Simulation summary

- cubic Y2O3 in Ia-3, Zr on Y's site next to interstitial H, charge -1, spin 1/2, on the Y site with 6 O at a mean 2.28 Å, about C1 symmetry, nucleus: Y with 6 O at 2.25 to 2.35 Å, 3.78 Å from the atom with the most spin: DD-PBE0 on HSE06 geometries (remark: hardly checked against measurements for such a metal; the isotropic part lacks core polarization) isotropic ⁸⁹Y hyperfine coupling a -3.45 MHz, axial ⁸⁹Y hyperfine coupling b (A∥ = a + 2b) -1.41 MHz
- β-Si3N4(0001) with 6.0 NH2 and 6.0 NH per nm², reaction N-SiH2(NH2)* + NH3 → N-SiH(NH2)2* + H2 (co-reactant's ligand exchange; following N-H* + SiH2(NEt2)2 → N-SiH2(NEt2)* + HNEt2 and then N-SiH2(NEt2)* + NH3 → N-SiH2(NH2)* + HNEt2; the grafted Si is bonded to one NH of the surface), 1.50 nm² cell: transition-state theory on HSE06-D3(BJ)//r2SCAN+rVV10 with a ωB97M-V cluster correction (remark: r2SCAN+rVV10 missed its lab check on barriers) log10 of the rate of crossing the barrier in s⁻¹ (from the gas at 1 Torr, per free site, 100 °C) -15.0, log10 of the rate of crossing the barrier in s⁻¹ (from the gas at 1 Torr, per free site, 200 °C) -11.5, log10 of the rate of crossing the barrier in s⁻¹ (from the gas at 1 Torr, per free site, 300 °C) -9.3, log10 of the rate of crossing the barrier in s⁻¹ (from the gas at 1 Torr, per free site, 400 °C) -7.7, log10 of the rate constant of crossing the barrier in s⁻¹ (from the adsorbed state, 100 °C) -9.7, log10 of the rate constant of crossing the barrier in s⁻¹ (from the adsorbed state, 200 °C) -5.3
- otherwise clean Si(001)(2×1), reaction AlCl2* → AlCl* + Cl* (decomposition of an adsorbed fragment; the group's Cl moves to a surface Si atom that is three or more bonds from its site) at neighbouring atoms of two dimers in one row (Si-AlCl2 and Si-Cl), 2.36 nm² supercell: rev-vdW-DF2//r2SCAN+rVV10 (remark: r2SCAN+rVV10 missed its lab check on barriers; a higher saddle may lie on the way; the surface rearranged as it relaxed) activation barrier 0.21 eV, reverse barrier 0.06 eV, overall barrier (largest rise from any state to a later one) 0.46 eV
- additional O atom in a-Ti47N33O20, in one cell, at the highest saddle of the easiest endless path, with nearby atoms Ti 1.93, Ti 2.00, Ti 2.08, Ti 2.15 Å away: r²SCAN (remark: a learned potential made the glass; no mode is imaginary here, as the unstable one also moves the host) vibrational frequency of O in the fixed host (lowest of three modes) 341 cm⁻¹, vibrational frequency of O in the fixed host (middle of three modes) 465 cm⁻¹, vibrational frequency of O in the fixed host (highest of three modes) 530 cm⁻¹